Simulation summary

Na₂K₂OBr₂ (I4/mmm); MACE-MPA-0 (machine-learned potential) (remark: doubtful: the cell and its end members may not have kept one structure); energy of mixing from K4OBr2 and Na4OBr2 in the I4/mmm structure 67.22 meV/atom
Ni₂W₃N (P4₁32), P substituting for N, 1/4 substitution; LDA (remark: doubtful: it includes the strain energy of another functional's geometry); substitution energy 4.2 eV
(110) Pd₄Fe surface (I4/m), d_slab = 4.3 Å; PBEsol+DMFT; largest lasting moment of a d shell in the paramagnet 3.079 μB; largest instantaneous moment of a d shell 3.166 μB
Al₃PO₇ (R3m), neutral Al vacancy, simulation box of 33 atoms; HSE06; mean outward shift of the defect site's first shell of neighbours 0.162 Å; largest shift of a host atom 0.410 Å
VLaOSe₂ (C2/m); r2SCAN (remark: doubtful); density of states within about 0.4 eV of the Fermi level 0.247 states/eV per atom
(100) iridium diboride surface (Pmmn), d_slab = 7.8 Å; LDA; work function 5.5 eV
Zn₄Ag₃Co (P4/mmm); MACE-MPA-0 (machine-learned potential); volume 15 Å³/atom
Sc₅AsTe₅ (C2/m); MS-PBEl; density of states within about 0.4 eV of the Fermi level 0.389 states/eV per atom
CoCuIn2 (P6/mmm), Pb substituting for In (next to 6 Cu), 1 in 18; r2SCAN; lattice constant a 5.262 Å; lattice constant c 9.048 Å; mean distance from the doped site to its 6 nearest neighbours 2.674 Å; change in volume per atom 0.782 %
(101̄0) Ag₂LaLiP₂ surface (P3̄m1), d_slab = 7.4 Å; PBEsol; surface energy 1.3 J/m2
Ti₅Ta (P6/mmm); vdW-DF2; density of states within about 0.4 eV of the Fermi level 1.308 states/eV per atom
WGeSi (P4mm), Ga substituting for Si (next to 1 Ge, 4 Si and 5 W), 1 in 16; SOGGA11; density of states within about 0.4 eV of the Fermi level 0.202 states/eV per atom
(100) GaPtZr₄ surface (I422), d_slab = 6.7 Å; PBEsol; work function 3.5 eV
(112̄0) Y₂SrS₃ surface (P3̄m1), d_slab = 4.0 Å; PBEsol; work function 2.4 eV
TiSi₂C₃ (Cm), Ga substituting for Si (site 1 of 4), 1/16 substitution; HSEsol; calculated widest gap near the Fermi level 1.272 eV; calculated gap between filled and empty levels 0.810 eV; net spin moment of the cell 1 μB; largest spin moment on one atom 0.368 μB
Ti₈C₃N₂ (C2/m), neutral Ti vacancy (next to 2 C and 1 N), 26-atom supercell, elemental reference states; PET-MAD-S 1.6 (machine-learned potential); formation energy 4.2 eV